{"formula": "LaScGe", "sg": "No. 139", "xc": "r²SCAN", "average Bader charge of La [e]": 1.20, "average Bader charge of Sc [e]": 0.99, "average Bader charge of Ge [e]": -2.19}
{"formula": "SrAgF4", "sg": "I4/mcm", "xc": "HSE06", "theoretical electronic band gap [eV]": 3.16}
{"formula": "CsLi2Cd2F7", "sg": "No. 44", "xc": "r²SCAN", "valence-band separation E_v1 − E_v2 [eV]": 0.00}
{"formula": "Y2Pt6Sn", "sg": "C2/m", "xc": "r²SCAN", "stiffness coefficient c11 [GPa]": 251, "stiffness coefficient c12 [GPa]": 116, "stiffness coefficient c13 [GPa]": 113, "stiffness coefficient c22 [GPa]": 258, "stiffness coefficient c23 [GPa]": 140, "stiffness coefficient c33 [GPa]": 220}